DFT results

Calculations on the gas-phase dissociative electron attachment e⁻ + SnMe3(Me-amd) → SnMe2(Me-amd) + CH3⁻ (Me-amd: N,N'-dimethylacetamidinato) with ωB97M-V//ωB97X-D3(BJ) (remark: not checked against measurements) yield an Eth (thermochemical, 0 K) of 2.86 eV.
With B2GP-PLYP-D3(BJ)//ωB97X-D3(BJ), we obtain for the gas-phase electron-impact dissociative ionization e + Ru(CO)2(N2) → Ru(CO)(N2)⁺ + CO + 2e (remark: not checked against measurements) an Eth (thermochemical, 0 K) of 9.67 eV.